Computed values

tetragonal WZr2ZnO8(1 1 4) surface [I-42m] by DFT (PBEsol) => surface formation energy 0.85 J/m^2